HSE predicts that Y,Ti-codoped m-ZrO2 (P21/c), 6.25% Y and 3.12% Ti per cation site, compensating V_O on 1.56% of O sites (zero stress, one Zr29Y2TiO63 special quasirandom structure (SQS)) has a mean static permittivity (at fixed strain) of 19.3, a lowest principal static permittivity (at fixed strain) of 17.0, a middle principal static permittivity (at fixed strain) of 19.8 and a highest principal static permittivity (at fixed strain) of 21.2.
LDA predicts that the rutile phase of TiO2 ((110) film strained 50% of the way to the lattice of WO2, space group Imma, the ideal rutile cell's axes a ≤ b, single domain at 0 K and fixed strain) (remark: the same calculation in r2SCAN+rVV10 missed its lab check; undoped rutile TiO2 comes out much too soft) has a mean static permittivity of 105, a static permittivity normal to the film of 81.9, a static permittivity along a of 79.4, a static permittivity along b of 79.4 and a static permittivity along c of 156.
LDA gives tetragonal (P42/nmc) Hf0.5Zr0.5O2 with Lu on 12.5% of the cation sites and Ta on 12.5% of the cation sites (stress-free, one quasi-random Hf12Zr12Lu4Ta4O64 cell) (remark: the same calculation in r2SCAN+rVV10 missed its lab check) a mean static permittivity (at fixed strain) of 35.7, a lowest principal static permittivity (at fixed strain) of 24.0, a middle principal static permittivity (at fixed strain) of 40.3 and a highest principal static permittivity (at fixed strain) of 42.8.
r²SCAN predicts that tetragonal HfO2:Si,Ti (P42/nmc, 3.12% Si and 3.12% Ti relative to all cations) (zero stress, one Hf30SiTiO64 special quasirandom structure (SQS)) (remark: the same calculation in r2SCAN+rVV10 missed its lab check; the tetragonal cell is distorted, and is tetragonal only on average) has a mean static permittivity (at fixed strain) of 37.3, a lowest principal static permittivity (at fixed strain) of 19.3, a middle principal static permittivity (at fixed strain) of 44.2 and a highest principal static permittivity (at fixed strain) of 48.5.
LDA predicts that rutile TiO2 with 1 Ti replaced by Mg and 2 by Ta in a supercell of 16 formula units (most stable configuration found, fully relaxed cell, monoclinic Cm, parent rutile axes with a ≤ b, monodomain, constant strain, T = 0 K) (remark: the same calculation in r2SCAN+rVV10 missed its lab check; the rutile cell can't hold a distortion that may lower it; functionals disagree on how polar it is; the cell is polar, so this may be a frozen ferroelectric's response; undoped rutile TiO2 comes out much too soft) has a mean static permittivity of 240, a static permittivity along a of 140, a static permittivity along b of 140 and a static permittivity along c of 439.
HSE predicts that P42/nmc Hf0.5Zr0.5O2 containing 6.25 cation% Al, 6.25 cation% Sc and compensating vacancies on 3.12% of O sites (zero stress, one Hf14Zr14Al2Sc2O62 special quasirandom structure (SQS)) (remark: the same calculation in r2SCAN+rVV10 missed its lab check; the tetragonal cell is distorted, and is tetragonal only on average; the cell is held, and may deform if free; linear only in small fields) has a mean static permittivity (at fixed strain) of 35.7, a lowest principal static permittivity (at fixed strain) of 22.0, a middle principal static permittivity (at fixed strain) of 31.9 and a highest principal static permittivity (at fixed strain) of 53.1.
GGA-PBEsol predicts that Te-doped m-ZrO2 (P21/c), 3.12 cat% Te (zero stress, one Zr31TeO64 special quasirandom structure (SQS)) has a mean static permittivity (at fixed strain) of 21.3, a lowest principal static permittivity (at fixed strain) of 17.7, a middle principal static permittivity (at fixed strain) of 22.5 and a highest principal static permittivity (at fixed strain) of 23.8.
GGA-PBEsol gives monoclinic (P21/c) Hf0.5Zr0.5O2 with La on 6.25% of the cation sites and compensating vacancies on 1.56% of the O sites (clamped to the polar phase's (001) plane at +2% biaxial strain, in its own lowest orientation, one quasi-random Hf15Zr15La2O63 cell) (remark: not checked against measurements) a mean static permittivity (at fixed strain) of 20.4, a static permittivity normal to the film (at fixed strain, with its long axis in the film's plane and its twofold axis in the film's plane) of 23.4, a mean optical permittivity of 5.08, a lowest principal static permittivity (at fixed strain) of 17.3, a middle principal static permittivity (at fixed strain) of 20.4 and a highest principal static permittivity (at fixed strain) of 23.4.
r2SCAN+rVV10 predicts that P42/nmc-phase ZrO2 whose cation sites are 12.5% Y and whose anion sites are 6.25% F (zero stress, one Zr28Y4O60F4 special quasirandom structure (SQS)) (remark: this method missed its lab check; the tetragonal cell is distorted, and is tetragonal only on average) has a mean static permittivity (at fixed strain) of 45.0, a lowest principal static permittivity (at fixed strain) of 20.3, a middle principal static permittivity (at fixed strain) of 47.9 and a highest principal static permittivity (at fixed strain) of 66.9.
GGA-PBEsol gives the rutile phase of TiO2 ((110) film clamped to the lattice of SnO2, space group Ima2, the ideal rutile cell's axes a ≤ b, single domain at 0 K and fixed strain) (remark: the same calculation in r2SCAN+rVV10 missed its lab check; the cell is polar, so this may be a frozen ferroelectric's response; undoped rutile TiO2 comes out much too soft) a mean static permittivity of 72.8, a static permittivity normal to the film of 37.8, a static permittivity along a of 78.3, a static permittivity along b of 78.3 and a static permittivity along c of 62.0.
r²SCAN gives polar orthorhombic (Pca21) Hf0.5Zr0.5O2 with Sc on 3.12% of the cation sites and Ta on 3.12% of the cation sites (zero stress, one Hf15Zr15ScTaO64 special quasirandom structure (SQS)) a mean static permittivity (at fixed strain) of 23.9, a static permittivity along the long axis a (at fixed strain) of 20.8, a static permittivity along b (at fixed strain) of 26.0 and a static permittivity along the polar axis c (at fixed strain) of 24.9.
r²SCAN gives polar o-ZrO2 with 18.8% of the cations replaced by Lu and 4.69% of the O sites left vacant as compensation (zero stress, one Zr26Lu6O61 special quasirandom structure (SQS)) (remark: the polar phase is strongly distorted) a mean static permittivity (at fixed strain) of 29.1, a static permittivity along the long axis a (at fixed strain) of 23.7, a static permittivity along b (at fixed strain) of 26.7 and a static permittivity along the polar axis c (at fixed strain) of 36.8.